| compound | case | theory | remark | result |
|---|---|---|---|---|
| bare Cu(111) | reaction HfCp(NMe2)3 → C11H22HfN3* + H* (by C-H scission; HfCp(NMe2)3 = (cyclopentadienyl)tris(dimethylamido)hafnium) at a full inhibitor layer of benzotriazole (bound by benzotriazole → C6H4N3* + ½ H2; 4.7 per nm²), less one molecule per cell,, 1.48 nm² cell, gas at 10 Pa | transition-state theory on r²SCAN+rVV10 | not checked against measurements; a product has no bond to the surface, and might desorb; the inhibitors move aside, over an unknown barrier; with estimated vibrations | log10 of the site-normalised net rate (s⁻¹) at 150 °C, parallel reactions not considered -19.0; log10 of the site-normalised net rate (s⁻¹) at 250 °C, parallel reactions not considered -15.9; log10 of the site-normalised net rate (s⁻¹) at 350 °C, parallel reactions not considered -13.7 |
| methylated amorphous SiO₂ with 2.8 × 10¹⁴ Si-CH₃/cm² and 1.4 × 10¹⁴ OH/cm² (SiOCH model) | reaction O-H* + AlMe2(OiPr) → O-AlMe2* + iPrOH (AlMe2(OiPr) = isopropoxodimethylaluminium), 1.45 nm² periodic slab, gas held at 10 Pa | transition-state theory on ωB97M-V//r²SCAN+rVV10 | r2SCAN+rVV10 missed its lab check on sticking probabilities; an upper limit; no saddle was found; one patch of a glass that a learned potential made; the slab may have a lower form | log10 of the site-normalised net rate (s⁻¹) at 150 °C, parallel reactions not considered 4.4; log10 of the site-normalised net rate (s⁻¹) at 250 °C, parallel reactions not considered 4.3; log10 of the site-normalised net rate (s⁻¹) at 350 °C, parallel reactions not considered 4.3; log10 of the site-normalised net rate (s⁻¹) at 450 °C, parallel reactions not considered 4.3 |